First-principles data

Formula & Symmetry & System & Theory & Direction-averaged surface stress (tensile positive) [N/m] \\
\hline
Cu2Ca3O5 & Immm, no. 71 & (011) facet, terminated by a half-occupied layer of O, with Cu, O and Ca beneath & r²SCAN & -0.1 \\
O1-TiLiS2 & - & (0001) facet, terminated by a half-occupied layer of Li, with S beneath & r²SCAN & -0.6 \\
MoPt2Si3 & Pmc21 & (120) surface, ending in Si over Mo & r²SCAN & 0.6 \\
ScPdSi & Pnma & (100) surface, ending in Sc over Pd & r²SCAN & 0.2 \\
SrCoZn2Ga & P4/mmm & (100) surface, ending in half a plane of SrZn over CoZnGa & r²SCAN & 0.8 \\
La8Nb7O22 & Ccc2 & (010) surface, ending in half a plane of NbO2 over La2O2 & r²SCAN & 0.7 \\
SrLaI4 & C2/c & (11-1) surface, ending in I over I & r²SCAN+rVV10 & 0.3 \\
In5AuTe8 & C2, no. 5 & (100) facet, terminated by 2 Te (out of InTe2), with In (out of InTe2) and Te beneath & r²SCAN+rVV10 & 0.2 \\